{"formula": "ZnBe7O8", "sg": "Cmc21", "xc": "DFT-r2SCAN", "shear modulus [GPa]": 136, "Young's modulus [GPa]": 336}
{"formula": "TiNbTe4", "sg": "P2/m", "xc": "r2SCAN+D4", "shear modulus [GPa]": 21, "Young's modulus [GPa]": 50}
{"formula": "Zr2Nb3C4O", "sg": "R-3m", "xc": "DFT-PBEsol", "shear modulus [GPa]": 167, "Young's modulus [GPa]": 415}
{"formula": "CsNiCuP2", "sg": "P4/nmm", "xc": "DFT-r2SCAN", "shear modulus [GPa]": 25, "Young's modulus [GPa]": 62}